Task: estimate the r2SCAN meta-GGA result for the (110) surface plane of NiCo₄Fe₅ in P4/mmm (slab thickness = 7.9 Å).
Answer: theoretical band gap 0.0 eV

Q: What does DFT (PBEsol) give for In₃YN₄ in Pm-3m?
A: The theoretical band gap is 0.0 eV.